{"compound": "Ca3Al2O6", "space_group": "R-3, #148", "method": "PBE0", "ε_inf": 2.88, "frequency of the lowest Γ-point optical mode [cm^-1]": -133, "highest Γ-point phonon frequency including LO–TO splitting [cm^-1]": 947}
{"compound": "La3Si6N11", "space_group": "P4bm, #100", "method": "r2SCAN", "ε_inf": 5.12, "frequency of the lowest Γ-point optical mode [cm^-1]": 76, "highest Γ-point phonon frequency including LO–TO splitting [cm^-1]": 1163}
{"compound": "ScSbSe3", "space_group": "R3m, #160", "method": "r2SCAN", "ε_inf": 12.13}
{"compound": "Ga3BN4", "space_group": "Pmn21", "method": "r2SCAN", "ε_inf": 5.35, "frequency of the lowest Γ-point optical mode [cm^-1]": 153, "highest Γ-point phonon frequency including LO–TO splitting [cm^-1]": 946}
{"compound": "SrTaF7", "space_group": "P2_1/m, #11", "method": "r2SCAN", "ε_inf": 2.39, "frequency of the lowest Γ-point optical mode [cm^-1]": 45, "highest Γ-point phonon frequency including LO–TO splitting [cm^-1]": 664}
{"compound": "Fe3CrV4O16", "space_group": "C2, #5", "method": "HSE06, on the structure from r2SCAN+U", "ε_inf": 4.80}
{"compound": "anti-Ruddlesden–Popper Ca4As2O", "method": "r2SCANh", "ε_inf": 6.57, "frequency of the lowest Γ-point optical mode [cm^-1]": 108, "highest Γ-point phonon frequency including LO–TO splitting [cm^-1]": 476}
{"compound": "CdZn3Se4", "space_group": "P-43m, #215", "method": "r2SCAN", "ε_inf": 6.44}
{"compound": "Sr2Hf7O16", "space_group": "R-3, #148", "method": "r2SCAN0", "ε_inf": 3.84, "frequency of the lowest Γ-point optical mode [cm^-1]": 100, "highest Γ-point phonon frequency including LO–TO splitting [cm^-1]": 812}
{"compound": "Li2ThTe3", "space_group": "C2/m, #12", "method": "r2SCANh", "ε_inf": 6.96, "frequency of the lowest Γ-point optical mode [cm^-1]": 45, "highest Γ-point phonon frequency including LO–TO splitting [cm^-1]": 262}
{"compound": "CuZn2AlS4", "space_group": "I-42m, #121", "method": "r2SCAN", "ε_inf": 5.72, "frequency of the lowest Γ-point optical mode [cm^-1]": 87, "highest Γ-point phonon frequency including LO–TO splitting [cm^-1]": 470}
{"compound": "HfZrO4", "space_group": "P2_1, #4", "method": "r2SCAN", "ε_inf": 4.87, "frequency of the lowest Γ-point optical mode [cm^-1]": 123, "highest Γ-point phonon frequency including LO–TO splitting [cm^-1]": 790, "mean polar phonon frequency [cm^-1]": 230}